HSE06 predicts that cubic AlAs (-2.25% biaxial strain in the (001) plane, other dimensions held) has a theoretical smallest valence-to-conduction band gap at the same k-point of 3.277 eV. As measured, unstrained AlAs (F-43m) has a smallest direct gap of 3.0 eV (298 K).